BaCuV2F11 [I4/m] by r2SCAN meta-GGA => magnetic moment per atom 0.20 μB/atom
Rb2ZrWCl6 [P-3m1], on the lattice of Cs2ZrWCl6 by DFT (PBE) => average nearest-neighbour interatomic distance 2.764 angstrom, avg. NN distance at the Rb site (12 neighbors) 3.772 angstrom
Ta2SiS2, nanosheet by PBE+rVV10L => average DOS within approximately ±0.2 eV of the Fermi level 0.347 states/eV per atom
RbAsF6 [R-3], on the lattice of KAsF6 by DFT (PBE) => average nearest-neighbour interatomic distance 1.930 angstrom, avg. NN distance at the Rb site (12 neighbors) 3.017 angstrom